Computed values

Crystal  Space group  Case  Functional  Remark  Result
cubic zinc telluride  F-43m, no. 216  sodium dopant on a zinc site  r2SCAN+rVV10 with HSE06 band edges  this method missed its lab check  highest stable defect charge state 0.00 e; lowest stable net charge -1 e
LaRu4Sb12  Im-3  r2SCAN structure  LAK + Boltzmann transport with a constant mean free path  not checked against measurements  orbital contribution to the transverse MR ratio (3-axis avg., B·λ = 100 T·nm) 2.0 %; orbital contribution to the transverse MR ratio (3-axis avg., B·λ = 1000 T·nm) 61 %; ordinary (orbital) longitudinal magnetoresistance averaged over three axes at a field–mean-free-path product of 100 T nm 1.2 %; ordinary (orbital) longitudinal magnetoresistance averaged over three axes at a field–mean-free-path product of 1000 T nm 27 %
wurtzite GaN co-doped with Mg (12.5% of cation sites) and Hf (12.5% of cation sites)  -  stress-free, one quasi-random Ga36Mg6Hf6N48 cell, single domain  r2SCAN+rVV10  this method missed its lab check  d33 8.3 pm/V; d31 -3.3 pm/V; d15 -3.3 pm/V; film piezoelectric modulus d33,f under substrate clamping, along c 5.57 pm/V
a-InGaO (In:Ga = 1:5)  -  Ga atom (neighbours O at 1.83, 1.88, 1.97, 2.01 and 2.04 Å; H at 2.05 Å; nearest metal Ga at 2.98 Å; 2.03 Å from the defect) at an O vacancy holding one H (charge 0; as H on metal; the missing O was bonded to 3 Ga; nearest metals Ga at 1.8 Å, Ga at 2.0 Å, Ga at 2.7 Å, Ga at 3.1 Å and Ga at 3.4 Å)  LAK on r2SCAN geometries  not checked against measurements; a learned potential made the glass; the isotropic part lacks core polarization; this form is never the stable one in HSE06  Fermi contact term of the ⁶⁹Ga nucleus 85.0 MHz; smallest-magnitude principal value of the ⁶⁹Ga hyperfine tensor 80.0 MHz; intermediate-magnitude principal value of the ⁶⁹Ga hyperfine tensor 81.0 MHz; largest-magnitude principal value of the ⁶⁹Ga hyperfine tensor 94.0 MHz
monoclinic CuAl  C2/m  off-center Cl on the Al site, 4i Wyckoff site of Al, closest atom Cu at a distance of 2.50 Å, unit cell with β = 125°  PBEsol  not checked against measurements  E_f − E_f,min for Cl sites, Cu-rich limit bounded by zero native defect formation energy 0.11 eV; E_f − E_f,min for Cl sites, Al-rich limit bounded by zero native defect formation energy 0.87 eV; formation energy relative to the most stable Cl site, at the midpoint of the chemical potential range 0.40 eV
Hf0.5Zr0.5O2, tetragonal, S.G. P42/nmc, 12.5% of cation sites occupied by Ce  -  clamped to the polar phase's (001) plane at 0% biaxial strain, in its own lowest orientation, one quasi-random Hf14Zr14Ce4O64 cell  PBEsol  not checked against measurements  mean electronic dielectric constant 5.70
a shorted capacitor of wurtzite AlN (0001) between CoSi2(110) electrodes  -  8 cation planes thick, fluorite-type CoSi2 strained to fit the film, abrupt single-domain model, planes counted from the interface that the polarization points away from  r2SCAN+rVV10  not checked against measurements  N(EF) in cation plane 7 0.0047 per eV per cation; N(EF) in cation plane 8 0.032 per eV per cation
N2H4(ad) → 2 NH2(ad) on Mo(110) (NH precoverage: 7.1 nm⁻²)  -  1.12 nm² cell  r2SCAN+rVV10//rev-vdW-DF2  the same calculation in rev-vdW-DF2 missed its lab check on clean surfaces' barriers; the layer has a lower arrangement that the search missed; the search may have missed a lower arrangement of the layer  activation barrier relative to the adsorbed reactant 0.37 eV; activation barrier for the back reaction starting from separately adsorbed products 3.50 eV; ETS(covered) − ETS(clean), both relative to the gas phase 0.79 eV
4H-SiC  P63mc  interstitial H next to interstitial N, 4H polytype, charge +1, Cs symmetry, local vibrational mode: the highest of 5, mainly a stretch of C-H  r2SCAN  -  single-mode anharmonic fundamental ν01 2851 cm^-1; anharmonic first-overtone frequency 5560 cm^-1; anharmonic v = 0 → 1 transition wavenumber on deuteration (H → D) 2114 cm^-1; anharmonicity-corrected H/D isotopic wavenumber ratio 1.348; relative anharmonic shift from the harmonic wavenumber -4.7 %
the gas-phase silylation WF6 + SiH2Cl2 → W(SiHCl2)F5 + HF  -  -  ωB97M-V//ωB97X-D3(BJ)  not checked against measurements  298 K activation enthalpy for the singlet channel measured from the separated-reactant asymptote 214.2 kJ mol⁻¹
amorphous mixed oxide of indium, gallium and zinc in the atomic proportions 4:1:1  -  O atom (neighbours Zn at 1.91 Å (which has 4 O), In at 2.17 Å (6 O), In at 2.21 Å (6 O), In at 2.23 Å (6 O); 2.35 Å from the defect) at interstitial H (charge 0; as H on metal; nearest metals Zn at 2.0 Å, In at 2.2 Å, Zn at 2.6 Å, In at 2.8 Å and In at 3.1 Å)  r2SCAN  a learned potential made the glass; the structure isn't a minimum in HSE06; this form is never the stable one in HSE06  isotropic component of the ¹⁷O hyperfine tensor -27.6 MHz; principal value of A(¹⁷O) with the smallest magnitude -14.7 MHz; ¹⁷O hyperfine principal value (intermediate in magnitude) -14.9 MHz; ¹⁷O hyperfine principal value (largest in magnitude) -53.1 MHz
Si(100)-2×1 with both atoms of every dimer capped by a single H  -  reaction Si-H* + Hf(NEtMe)4 → Si-Hf(NEtMe)3* + HNEtMe (ligand exchange on a hydrogen-ended surface), 1.18 nm² cell  r2SCAN+rVV10  not checked against measurements; a lower path may exist  maximum uphill energy along the full pathway through desorption, from any state to any later one 0.83 eV